First-principles data

hexagonal NaSi2N3 (space group P6_1); r2SCAN; calculated density: 3.24 g cm⁻³; formation energy ΔE_cp relative to the most competing phases: 128 meV atom⁻¹; cohesion energy: 5.22 eV per atom
orthorhombic ordered Mg0.6Zn0.4InNS (space group Pmc2_1); r2SCAN; calculated density: 4.63 g cm⁻³; formation energy ΔE_cp relative to the most competing phases: 50 meV atom⁻¹; cohesion energy: 3.64 eV per atom
orthorhombic Ti2Ni8IrPtAl4 (space group Cmm2); r2SCAN; calculated density: 8.87 g cm⁻³; formation energy ΔE_cp relative to the most competing phases: 114 meV atom⁻¹; cohesion energy: 5.17 eV per atom; DOS at E_F: 0.68 per eV per atom
tetragonal Sr2SiB2O7 (space group P-42_1m); r2SCAN; calculated density: 4.19 g cm⁻³; formation energy ΔE_cp relative to the most competing phases: 55 meV atom⁻¹; cohesion energy: 6.39 eV per atom
monoclinic Ca2Hf3O8 (space group C2/m); r2SCAN; calculated density: 6.75 g cm⁻³; formation energy ΔE_cp relative to the most competing phases: 62 meV atom⁻¹; cohesion energy: 7.16 eV per atom
PtSn3O8 (space group P2/m); r2SCAN; calculated density: 7.97 g cm⁻³; formation energy ΔE_cp relative to the most competing phases: 13 meV atom⁻¹; cohesion energy: 4.73 eV per atom
hexagonal TiTa2GeC2 (space group P6_3mc); r2SCAN; calculated density: 10.91 g cm⁻³; cohesion energy: 7.34 eV per atom; DOS at E_F: 0.318 per eV per atom
hexagonal Ho3Pt2Al4 (space group P-6); r2SCAN; calculated density: 9.26 g cm⁻³; DOS at E_F: 0.544 per eV per atom
tetragonal silicon disulfide (space group I-42d); r2SCAN; calculated density: 2.29 g cm⁻³; formation energy ΔE_cp relative to the most competing phases: 22 meV atom⁻¹; cohesion energy: 4.26 eV per atom; vs lab value: SiS2 (Ibam): cohesive energy = 4.21 eV per atom (heats of formation); SiS2 (orthorhombic, Ibam): density = 2.02 g/cm³
hexagonal Nb6Ga3N2 (space group P6_3/mcm); r2SCAN; calculated density: 7.98 g cm⁻³; cohesion energy: 5.85 eV per atom; DOS at E_F: 0.278 per eV per atom
monoclinic La2Y2O5(O2) (space group C2/m); r2SCAN; calculated density: 5.91 g cm⁻³; formation energy ΔE_cp relative to the most competing phases: 47 meV atom⁻¹; cohesion energy: 6.70 eV per atom
trigonal Cr4Mn3AlB16 (space group P3m1); revTPSS; calculated density: 5.05 g cm⁻³; DOS at E_F: 0.30 per eV per atom
hexagonal Zr2W3Al (space group P6_3/mmc); r2SCAN; calculated density: 11.64 g cm⁻³; formation energy ΔE_cp relative to the most competing phases: 66 meV atom⁻¹; cohesion energy: 6.67 eV per atom; DOS at E_F: 0.77 per eV per atom
Ti3P (space group Pnma); PBEsol; calculated density: 4.81 g cm⁻³; formation energy ΔE_cp relative to the most competing phases: 36 meV atom⁻¹; DOS at E_F: 1.02 per eV per atom; vs lab value: Ti3P (P42/n): density = 4.64 g/cm³ (X-ray)
HgZnSnO4 (space group P4122); r2SCAN; calculated density: 8.10 g cm⁻³; formation energy ΔE_cp relative to the most competing phases: 44 meV atom⁻¹; cohesion energy: 3.67 eV per atom
monoclinic Cd3InNS3 (space group Cm); r2SCAN+rVV10; calculated density: 5.21 g cm⁻³; cohesion energy: 3.10 eV per atom
δ-tungsten mononitride (space group P-6m2); r2SCAN; calculated density: 16.13 g cm⁻³; formation energy ΔE_cp relative to the most competing phases: 326 meV atom⁻¹; cohesion energy: 6.53 eV per atom; DOS at E_F: 0.49 per eV per atom; vs lab value: density = 15.94 g/cm³ (hexagonal)
cubic SiN2 (space group Pa-3); r2SCAN; calculated density: 4.26 g cm⁻³; formation energy ΔE_cp relative to the most competing phases: 375 meV atom⁻¹; cohesion energy: 5.37 eV per atom
orthorhombic Ta4Co5Si3 (space group Amm2); r2SCAN; calculated density: 12.09 g cm⁻³; formation energy ΔE_cp relative to the most competing phases: 48 meV atom⁻¹; cohesion energy: 6.28 eV per atom; DOS at E_F: 0.66 per eV per atom
BeZnGa4SnGeP8 (space group P-42m); r2SCAN; calculated density: 4.10 g cm⁻³; formation energy ΔE_cp relative to the most competing phases: 9 meV atom⁻¹; cohesion energy: 3.59 eV per atom
hexagonal ZrWSi (space group P-62m); PBEsol; calculated density: 10.21 g cm⁻³; formation energy ΔE_cp relative to the most competing phases: 117 meV atom⁻¹; DOS at E_F: 1.09 per eV per atom
C15 HfV2 (space group Fd-3m); PBEsol; calculated density: 9.91 g cm⁻³; formation energy ΔE_cp relative to the most competing phases: 35 meV atom⁻¹; DOS at E_F: 2.18 per eV per atom; vs lab value: density = 9.3 g/cm³ (Laves C15)
monoclinic CuTaO3 (space group C2/m); r2SCAN+U; calculated density: 7.06 g cm⁻³; formation energy ΔE_cp relative to the most competing phases: 29 meV atom⁻¹
rhombohedral YScO3 (yttrium scandate) (space group R3c); r2SCAN; calculated density: 4.71 g cm⁻³; formation energy ΔE_cp relative to the most competing phases: 36 meV atom⁻¹; cohesion energy: 7.17 eV per atom; vs lab value: YScO3 (perovskite, Pnma): density = 4.931 g/cm³ (from unit-cell volume)